Calculated properties

V2O3F3 (space group P1) | r2SCAN+U | electron effective mass at 9° from [011]: 3.2 m_0 | m$_{e}$* at 17° from a: 5.5 m_0 | effective electron mass at 26° to the b* axis: 26 m_0